DFT results

Co2GeSi in Pmn21 | LDA | total magnetic moment per atom: 0.00 Bohr magnetons per atom
trigonal CuAg6Co5 in P3m1 | BLYP | total magnetic moment per atom: 0.72 Bohr magnetons per atom